DFT results

CO₂* → CO* + O* on Rh(111) with 9.9 × 10¹⁴ O atoms/cm² present beforehand, periodic surface cell of 1.01 square nanometres / optB88-vdW//rev-vdW-DF2 (remark: not checked against measurements; the layer rearranges into a higher form than its reference, and a lower one may exist; the search may have missed a lower arrangement of the layer) / surface reaction energy ΔE, each adsorbate in its own cell 1.28 eV
interstitial H in amorphous In-Si oxide (In:Si = 14:1) / HSE06 (relaxed in HSE06) (remark: a learned potential made the glass; not checked against measurements; the RPA puts such levels lower in energy) / standard deviation σ over samples of the transition energy level ε(+1/-1), based on the energetically preferred site of each charge state, with q = -1 limited to hydride geometries 0.16 eV
unmodified HfO₂(001) in the monoclinic phase, ordered monolayer of the phosphonic acid C6H6F9O3P (R-PO(OH)2 → RPO3H* + H*, R = 1H,1H,2H,2H-perfluorohexyl, H* on a surface anion), 1.9 molecules per square nanometre, with 1 in the computational cell / rev-vdW-DF2 (remark: this kind of calculation missed its lab check; such changes were mostly too negative; the surface may rebuild to a lower form; protons moved, so the layer isn't quite the equation's product; includes a rearrangement of the surface) / coating-induced vacuum level shift without band bending -1.04 eV
amorphous Ga₂O₃, O atom (bonded to 3 Ga; 2.60 Å from the defect) at interstitial H (charge -1; as H on metal; nearest metals Ga at 1.6 Å, Ga at 2.8 Å, Ga at 2.9 Å, Ga at 3.0 Å and Ga at 3.2 Å) / HSE06 on r2SCAN geometries (remark: such values missed their lab check; a learned potential made the glass; usually not the lowest form at this charge) / oxygen-17 quadrupolar coupling C_Q 5.74 MHz